r2SCAN gives Eu3Sb5O12 (I-43m) a Pugh's ratio B/G of 1.52, a vl of 4.35 km/s, a shear sound velocity of 2.58 km/s, an average sound velocity of 2.86 km/s, a Debye temperature θD of 336 K and a κ_min of 0.83 W m⁻¹ K⁻¹.
r2SCAN+U gives SrMoF5 (C2/c) a Mo quadrupolar coupling constant CQ (absolute value) of 4.95 MHz and a highest zero-field quadrupole resonance frequency of the Mo nuclei of 1.31 MHz.
r2SCAN shifted to the HSE06 gap predicts that Cs3SnF7 (P4/mbm) has a direct absorption edge (α = 1 μm⁻¹) of 8.42 eV, a calculated absorption edge offset above Eg of 2.54 eV, a direct absorption edge (α = 10 μm⁻¹) of 8.67 eV, an absorption coefficient at 589 nm from direct transitions of 0.00 per μm and a maximum theoretical PV efficiency for a 0.5-micrometer-thick absorber (direct absorption only) of 0.0 %.
r2SCAN+rVV10 gives Tl4OTe (P21/m) a bandgap calculated with spin–orbit coupling (SOC) of 0.00 eV.
r2SCAN gives RbCoRu2O8 (C2/m) a magnetic transition temperature from mean-field theory (MFT) of 821 K and a TCW of 814 K.
r2SCAN predicts that PtRhO4 (Cmmm) has a m(Pt) of 0.09 Bohr magnetons and a m(Rh) of 0.32 Bohr magnetons.
r2SCAN predicts that PtSbSe (P213) has a principal component of the electric field gradient at the antimony site of 27.9 ×10²¹ V/m², a Sb-site field-gradient asymmetry parameter of 0.00, a Sb quadrupolar coupling constant CQ (absolute value) of 366 MHz, a highest zero-field quadrupole resonance frequency of the Sb nuclei of 110 MHz, a principal component of the electric field gradient at the selenium site of 2.20 ×10²¹ V/m² and a Se-site field-gradient asymmetry parameter of 0.00.
r2SCAN+rVV10 gives the 119Sn Mössbauer spectrum of Ga2Sn2Bi (P4/mbm) a Sn isomer shift relative to CaSnO3 or SnO2 of 2.55 mm/s, a Sn quadrupole splitting of -0.44 mm/s, a principal component of the electric field gradient at the tin site of 5.33 ×10²¹ V/m² and a Sn-site field-gradient asymmetry parameter of 0.09.
r2SCAN+rVV10 predicts that Tl5At3Br2 (C2/m) has a principal component of the electric field gradient at the bromine site of -2.71 ×10²¹ V/m², a Br-site field-gradient asymmetry parameter of 0.06, a Br quadrupolar coupling constant CQ (absolute value) of 20.2 MHz and a highest zero-field quadrupole resonance frequency of the Br nuclei of 10.1 MHz.
r2SCAN+rVV10 gives Fr4OBr2 (I4/mmm) an average volume per atom of 45 Å3/atom.
r2SCAN predicts that Hf2Ni9As (P4/mmm) has a mean atoms-in-molecules (AIM) basin volume for Hf of 11.8 Å3, a mean atoms-in-molecules (AIM) basin volume for Ni of 11.9 Å3 and a mean atoms-in-molecules (AIM) basin volume for As of 14.4 Å3.
r2SCAN predicts that Ag9Zn2Al (P4/mmm) has a reflectivity (450 nm) of 72 %, a reflectivity (550 nm) of 77 %, a reflectivity (633 nm) of 81 % and a reflectivity (650 nm) of 84 %.
r2SCAN gives AuGe (P63/mmc) a principal component of the electric field gradient at the germanium site of -0.71 ×10²¹ V/m², a Ge-site field-gradient asymmetry parameter of 0.00, a Ge quadrupolar coupling constant CQ (absolute value) of 3.38 MHz and a highest zero-field quadrupole resonance frequency of the Ge nuclei of 0.564 MHz.
r2SCAN gives SrPdP2 (Cmcm) a mean atoms-in-molecules (AIM) basin volume for Sr of 17.9 Å3, a mean atoms-in-molecules (AIM) basin volume for Pd of 18.3 Å3 and a mean atoms-in-molecules (AIM) basin volume for P of 21.2 Å3.
r2SCAN+rVV10 gives Rb2HoPuTe4 (P2/m) (remark: 4f levels left out) an energy above the convex hull of 1 meV atom⁻¹, a crystal density of 6.04 g cm⁻³ and a total magnetization excluding 4f moments of 0.00 μB per formula unit.
r2SCAN predicts that Mg2HfRh3 (P4/mmm) has an E_form of -0.8 eV atom⁻¹.